Simulation summary

Calculations on Cu in place of one Ni atom 2.1 Å below the Al/Ni-terminated NiAl(110) surface with rev-vdW-DF2 yield a height of Cu above the clean surface's top atoms of -2.10 Å, a displacement of Cu from the lattice site of 0.05 Å, a distance from Cu to the nearest Al of 2.52 Å, a distance from Cu to the nearest Ni of 2.78 Å, a Bader charge of Cu of -1.13 e and a largest displacement of a host atom of 0.08 Å.
Calculations on stepped Mo(321) with one Mo atom at a depth of 4.0 Å replaced by Cu with rev-vdW-DF2 yield a height of Cu above the clean surface's top atoms of -4.02 Å, a displacement of Cu from the lattice site of 0.02 Å, a distance from Cu to the nearest Mo of 2.72 Å, a Bader charge of Cu of -0.33 e and a largest displacement of a host atom of 0.08 Å.
With rev-vdW-DF2, we obtain for Cu in place of one Si atom in the top plane of the Ru/Si-terminated CsCl-type RuSi(110) surface a height of Cu above the clean surface's top atoms of 0.18 Å, a displacement of Cu from the lattice site of 0.18 Å, a distance from Cu to the nearest Ru of 2.64 Å, a distance from Cu to the nearest Si of 2.75 Å, a Bader charge of Cu of 0.09 e and a largest displacement of a host atom of 0.18 Å.
Calculations on the Cu_Al defect in the topmost plane of the Al-terminated (100) surface of RuAl with rev-vdW-DF2 yield a height of Cu above the clean surface's top atoms of 0.20 Å, a displacement of Cu from the lattice site of 0.20 Å, a distance from Cu to the nearest Ru of 2.57 Å, a distance from Cu to the nearest Al of 2.94 Å, a Bader charge of Cu of -0.06 e and a largest displacement of a host atom of 0.06 Å.
Calculations on a stepped Ir(211) slab with one Cu-for-Ir substitution in its topmost atomic plane with rev-vdW-DF2 yield a height of Cu above the clean surface's top atoms of 0.00 Å, a displacement of Cu from the lattice site of 0.00 Å, a distance from Cu to the nearest Ir of 2.62 Å, a Bader charge of Cu of 0.23 e and a largest displacement of a host atom of 0.05 Å.
With rev-vdW-DF2, we obtain for one Cu atom replacing one Al atom 5.3 Å under the Al-terminated (110) face of Al$_3$Ta a height of Cu above the clean surface's top atoms of -5.38 Å, a displacement of Cu from the lattice site of 0.04 Å, a distance from Cu to the nearest Al of 2.62 Å, a distance from Cu to the nearest Ta of 2.89 Å, a Bader charge of Cu of -0.88 e and a largest displacement of a host atom of 0.12 Å.
Calculations on one Cu atom replacing one Sc atom 2.6 Å under the Sc-terminated (010) face of ScSi (axes c < a < b) with rev-vdW-DF2 yield a height of Cu above the clean surface's top atoms of -3.05 Å, a displacement of Cu from the lattice site of 0.72 Å, a distance from Cu to the nearest Si of 2.43 Å, a distance from Cu to the nearest Sc of 2.91 Å, a Bader charge of Cu of -0.19 e and a largest displacement of a host atom of 0.13 Å.
With rev-vdW-DF2, we obtain for the Cu_Rh defect 1.8 Å below the Rh(100) surface a height of Cu above the clean surface's top atoms of -1.89 Å, a displacement of Cu from the lattice site of 0.06 Å, a distance from Cu to the nearest Rh of 2.64 Å, a Bader charge of Cu of 0.25 e and a largest displacement of a host atom of 0.04 Å.
Calculations on Cu in place of one Mo atom 0.6 Å below the Si-terminated Mo3Si(110) surface with rev-vdW-DF2 yield a height of Cu above the clean surface's top atoms of -0.53 Å, a displacement of Cu from the lattice site of 0.23 Å, a distance from Cu to the nearest Si of 2.53 Å, a distance from Cu to the nearest Mo of 2.69 Å, a Bader charge of Cu of -0.01 e and a largest displacement of a host atom of 0.05 Å.
Calculations on the CoSi$_2$(110) slab with one Cu atom substituted at the Si site 1.9 Å below its Co/Si-terminated surface with rev-vdW-DF2 yield a height of Cu above the clean surface's top atoms of -1.90 Å, a displacement of Cu from the lattice site of 0.03 Å, a distance from Cu to the nearest Co of 2.44 Å, a distance from Cu to the nearest Si of 2.44 Å, a Bader charge of Cu of -0.01 e and a largest displacement of a host atom of 0.23 Å.
Calculations on the NiSi(111) slab with one Cu atom substituted at the Si site 0.3 Å below its Ni/Si-terminated surface (b < a < c setting) with rev-vdW-DF2 yield a height of Cu above the clean surface's top atoms of -0.17 Å, a displacement of Cu from the lattice site of 0.19 Å, a distance from Cu to the nearest Si of 2.39 Å, a distance from Cu to the nearest Ni of 2.40 Å, a Bader charge of Cu of 0.01 e and a largest displacement of a host atom of 0.11 Å.